crystal & space group & system & method & remark & result \\
\hline
fluorine substituting for oxygen in amorphous In2O3 & - & in place of an O atom that was bonded to four In atoms at 2.09, 2.14, 2.21 and 2.27 Å & DD-PBE0 & a learned potential made the glass; not checked against measurements; one site in one model & Fermi level, counted upwards from the conduction band minimum, at which the ion takes two electrons and parts into a neutral O vacancy and a distant ion (charge +1) 0.58 eV \\
the aqueous cleavage of the Si-H bond of SiF3-H by water (helped by H3PO4) & - & 3 further explicit waters, etchant at 1 mol/L, associative path & r2SCAN-D4/SMD//B3LYP-D4 & this method missed its lab check & overall free-energy barrier ΔG‡ (25 °C, largest climb from the reactants or any earlier minimum) 59.6 kJ/mol; log10 of the Eyring rate constant per bond (s⁻¹) at 25 °C and 1 M etchant 2.4 \\
monoclinic hafnia & P2_1/c & defect pair of a Ta-on-Hf substitution and a N-on-O substitution, charge -1, spin 1/2, on the O site with 4 Hf at a mean 2.20 Å, about C1 symmetry, nucleus: Hf with 6 O at 2.06 to 2.26 Å and 1 N at 2.11 Å, 3.48 Å from the atom with the most spin & DD-PBE0 on HSE06 geometries & - & N↑ − N↓ in the atom's Voronoi cell 0.010 electrons \\
Ga2O3 with an amorphous structure & - & O atom (bonded to 3 Ga; 3.82 Å from the defect) at an O vacancy (charge 0; the missing O was bonded to 3 Ga; nearest metals Ga at 1.6 Å, Ga at 1.6 Å, Ga at 2.7 Å, Ga at 3.1 Å and Ga at 3.6 Å) & DFT-r2SCAN & such values missed their lab check; a learned potential made the glass & ¹⁷O quadrupole coupling C_Q (eQV_zz/h) 6.39 MHz; EFG asymmetry parameter η 0.69 \\
4H-silicon carbide & - & defect pair of a C vacancy and a Ge-on-Si substitution, hk configuration, Si(h) and C(k) sites, total magnetic moment 1 μ_B for q = +1 and 0 μ_B for q = 0 & HISS & a lower electronic state was found; such values missed their lab check & emission FWHM at 0 K for electron capture in charge state +1 0.40 eV; free-to-bound emission linewidth at 0 K (hole capture in charge state 0) 0.44 eV \\
Ge4SeS3 & P-1 & interstitial Ta, an ordered alloy & r2SCAN+rVV10 with HSE06 band edges & a lower state may be missing; spin-orbit coupling matters here, and is left out; less sure for a partly filled d or f shell & transition level ε(+3/+4) measured from the VBM 0.31 eV; transition level ε(+3/+4) measured down from the CBM 1.31 eV \\
Sn(NMe2)4 adsorbed on hydroxylated rutile SnO2(110), with 4.7 terminal OH and 4.7 bridging OH per nm² & - & coverage 0.78 per nm², reacted: SnC8H25N4 (with H from the surface, on O) & r2SCAN+rVV10 & not checked against measurements; depends on the slab's thickness; other products may be lower & adsorption energy of the reacted state relative to the gas-phase molecule (negative if exothermic) -1.89 eV \\
HfSiO4 & I41/amd & F on O's site next to a vacancy of O, charge +3 & DFT-r2SCAN & such values missed their lab check & initial-state ΔEB(O 1s), defective minus perfect crystal, for a single atom 3.3 Å from the defect centre (lower signed value of 2 site types there) 0.91 eV; initial-state ΔEB(O 1s) w.r.t. perfect crystal (one atom at r = 3.3 Å from defect center, higher-valued of 2 site types at this r) 1.07 eV; O 1s EB(defective) − EB(pristine) in the initial-state picture for an atom 3.5 Å from the defect centre 0.92 eV; mean initial-state Si 2p binding energy shift of 2 atoms at 3.6 Å from the defect centre, relative to the pristine crystal 1.38 eV; O 1s EB(defective) − EB(pristine) in the initial-state picture for an atom 3.9 Å from the defect centre 1.06 eV; O 1s EB(defective) − EB(pristine) in the initial-state picture for an atom 4.0 Å from the defect centre 0.59 eV \\
gas-phase protolysis Mo((CH3)3CN)2Cl2 + CH3OH → Mo((CH3)3CN)2(CH3O)Cl + HCl & - & - & PW6B95-D3(BJ)//ωB97X-D3(BJ) & the same calculation in ωB97M-V missed its lab check on transition metals' reaction enthalpies & 298 K reaction enthalpy 35.8 kJ/mol \\
OH-terminated α-cristobalite SiO2(101) with 4.9 OH nm⁻² as single silanols & - & reaction O-H* + Si(OEt)4 + MeNH2 → O-Si(OEt)3* + EtOH + MeNH2 (first ligand exchange), 1.63 nm² supercell & HSE06-D3(BJ)//r2SCAN+rVV10 with a ωB97M-V cluster correction & r2SCAN+rVV10 missed its lab check on barriers & transition-state energy above the adsorbed reactants 0.75 eV; ΔE‡ relative to separated reactants -1.39 eV; reverse barrier from the adsorbed products 1.06 eV; overall energy barrier including desorption (largest rise from any state to a subsequent one) 1.57 eV \\
gaseous SnMe3(NSi2H6) & - & name: (disilylamido)trimethyltin & G0W0@ωB97X-D3(BJ)//ωB97X-D3(BJ) & - & IE of occupied level 1, numbered from the top with degenerate levels merged 9.3 eV \\
bromellite (beryllium oxide) & - & As interstitial, charge state +3, free-carrier scattering neglected, defect concentration 1 × 10²⁰ cm⁻³, directionally averaged & HSE06 (partly with r2SCAN force constants) + T-matrix and Boltzmann transport & the same calculation in r2SCAN missed its lab check on dopants that give free carriers; the defect's scattering is probably a little low & κL (300 K, boundary MFP 20 nm) 32.7 W/m·K; κL (300 K, boundary MFP 100 nm) 54.5 W/m·K; κL (300 K, boundary MFP 1000 nm) 74.6 W/m·K \\
wurtzite gallium nitride & P6_3mc & defect pair of a S-on-N substitution and a Mg-on-Ga substitution, net charge 0 e & DFT-r2SCAN & such values missed their lab check, which had only other elements & mean initial-state Ga 2p binding energy shift of 3 atoms at 2.9 Å from the defect centre, relative to the pristine crystal 0.45 eV; mean initial-state Ga 2p binding energy shift of 4 atoms at 3.3 Å from the defect centre, relative to the pristine crystal -0.16 eV; mean initial-state Ga 2p binding energy shift of 3 atoms at 3.8 Å from the defect centre, relative to the pristine crystal -0.14 eV; Ga 2p EB(defective) − EB(pristine) in the initial-state picture for an atom 4.5 Å from the defect centre 0.20 eV \\
amorphous In-Zn-O with In:Zn = 2:1 & - & O atom (bonded to 2 In and 2 Zn at 1.95 to 2.22 Å), pristine, quenched model 8 & HSE06 on r2SCAN geometries & such values missed their lab check; a learned potential made the glass & ¹⁷O quadrupole coupling C_Q (eQV_zz/h) 2.51 MHz \\
outward migration of N at the C54-phase TiSi2(131) surface with mixed Si/Ti termination & - & cell axes ordered a < b < c, 1.4 N/nm², subsurface (0–2.15 Å) → surface, most stable sites & r2SCAN+rVV10 on rescaled rev-vdW-DF2 geometries & not checked against measurements & overall energy barrier without zero-point correction 0.00 eV \\
RuSi (ruthenium monosilicide) & Pm-3m & under uniaxial tension along [221], all other stress components relaxed & DFT-r2SCAN & past the first instability in r2SCAN & transverse strain perpendicular to the loading direction and to [1-10] at 7.5% tensile strain -1.6 %; transverse strain perpendicular to the loading direction and to [1-10] at 10% tensile strain -2.1 %; transverse strain perpendicular to the loading direction and to [1-10] at 12.5% tensile strain -2.6 %; transverse strain perpendicular to the loading direction and to [1-10] at 15% tensile strain -3.3 %; transverse strain perpendicular to the loading direction and to [1-10] at 17.5% tensile strain -3.8 %; transverse strain perpendicular to the loading direction and to [1-10] at 20% tensile strain -4.4 % \\
[1-210]-tilt (10-16) symmetric grain boundary in hexagonal close-packed hafnium & - & - & DFT-PBEsol & not checked against measurements & ideal work of separation 3.22 J m⁻² \\
diamond (carbon) & - & defect pair of N at a substitutional site and N at a substitutional site, charge +1, spin 1/2, about D3d symmetry, nucleus: N with 3 C at 1.48 Å, part of the defect and with the most spin, mean of 2 alike & DFT-HSE06 & - & ¹⁴N A-tensor eigenvalue of smallest magnitude 72.1 MHz; intermediate-magnitude principal value of the ¹⁴N hyperfine tensor 72.1 MHz; ¹⁴N HFC tensor principal value of greatest magnitude 150 MHz; part of the ¹⁴N hyperfine constant a_iso due to core-electron spin polarization -26.0 MHz \\
diffusion of the interstitial C along the coincidence interface of C54 TiSi2(001) with Ru(0001) & - & matched at 1:3 surface cells, rotated by 29.9°, Ru strained by 2% and 1.4%, with a the shortest axis and c the longest & DFT-PBEsol & the same calculation in r2SCAN missed its lab check; an idealized interface & migration activation energy Ea,m parallel to [110] 1.31 eV; in-plane diffusion barrier normal to [110] 1.50 eV; migration barrier along the easiest direction, referenced to bulk 0.36 eV; migration barrier in the easiest direction minus the bulk's, plus the segregation energy -0.32 eV \\
Rh in place of one Mo atom 1.2 Å below the Si-terminated hexagonal MoSi2(10-11) surface & - & - & rev-vdW-DF2 & this method missed its lab check on pure metals & Rh_Mo defect formation energy with chemical potentials from solid Rh and solid Mo -0.36 eV; energy of segregation from the corresponding site 4.6 Å deep to this site (negative if favorable) -0.72 eV \\
•N≡Ga3 dangling bond with an added F, near the interface of Si3N4 on polar-face Al0.25Ga0.75N & - & at a depth of 1.0 Å in Al0.25Ga0.75N, measured from interface 2 between its N face (000-1) and Si3N4 & HISS & one site in one model; a lower structure may be missing; the passivant doesn't stay bonded at the defect; the defect moves or rebonds away from this site; its depth differs with its charge; the same calculation in HSE06 missed its lab check & -1/-2 trap level above the Al0.25Ga0.75N valence band edge 2.53 eV \\
the reaction Al(N(CH3)2)2Cl* → Al(N(CH3)2)2* + Cl* on Al/Cu-terminated θ-CuAl2(101) & - & - & harmonic transition-state theory on r2SCAN+rVV10//rev-vdW-DF2 & the same calculation in rev-vdW-DF2 missed its lab check on barriers & log₁₀ of the forward rate constant kf (s⁻¹) at 200 °C 6.9; log₁₀ of the forward rate constant kf (s⁻¹) at 300 °C 8.2; log₁₀ of the forward rate constant kf (s⁻¹) at 400 °C 9.1; lg(k_rev/s⁻¹) at 300 °C, site-normalised, unit coverages 11.4; log10 of the probability of reaction per surface impingement from the gas at 300 °C 0.0 \\
H in place of one Si atom 5.0 Å below the Si/Ti-terminated TiSi(210) surface & - & axes b < c < a, H sits at the side of the vacancy, whose formation is included & BEEF-vdW on rescaled rev-vdW-DF2 geometries & the same calculation in rev-vdW-DF2 missed its lab check on pure metals & substitution energy of H for Si, H from gaseous ½ H2, Si returned to solid Si 2.00 eV \\
yttrium aluminum garnet (YAG) & - & Ir-on-Al substitution, substitutional site 16a, coordination number 6 with O ligands, mean bond length at the site 1.92 Å & DD-RSH-CAM & - & zero-phonon line for electron capture in charge state +1 4.48 eV; relaxation energy E_rel (electron capture, initial charge +1) 1.04 eV; average vibrational quantum for electron capture by a centre of charge +1 88 meV; lower bound on the HR factor for electron capture at charge +1 11.9; configuration-coordinate crossing-point barrier for electron capture by the +1 charge state 2.83 eV; peak photon energy emitted if electron capture by the +1 charge state is radiative 3.44 eV \\